## bare Mo(110), reaction GaMe3 → GaMe2* + Me* (GaMe3 = trimethylgallium) at a full inhibitor layer of aniline (bound by aniline → C6H6N* + ½ H2; 2.6 per nm²), 1.54 nm² cell
r2SCAN+rVV10 results
remark: an unconfirmed saddle; the inhibitors move aside, over an unknown barrier
reacting Ga-C distance at the transition state: 2.20 Å
reacting Ga-Mo distance at the transition state: 3.20 Å
reacting C-Mo distance at the transition state: 2.81 Å